Computed values

formula & system & theory & remark & lg(r/s⁻¹) per free surface site, gas → TS, 1 Torr, 400 °C & log10[k(100 °C)/s⁻¹], starting from the adsorbed state & log10[k(200 °C)/s⁻¹], starting from the adsorbed state & log10[k(300 °C)/s⁻¹], starting from the adsorbed state & log10[k(400 °C)/s⁻¹], starting from the adsorbed state \\
\hline
α-cristobalite SiO2(101) with 4.9 Q3 silanols (single Si-OH) per nm² & reaction O-TaCl4* + AlHMe2 → O-TaHCl3* + AlMe2Cl (ligand swap with a co-reactant; following O-H* + TaCl5 → O-TaCl4* + HCl; the grafted Ta is bonded to one O and one OH of the surface), 1.63 nm² cell & transition-state theory on ωB97M-V//r²SCAN+rVV10 & not checked against measurements; the products lie above the transition state; the saddle may be that of another motion & 4.6 & 5.1 & 6.8 & 7.8 & 8.6 \\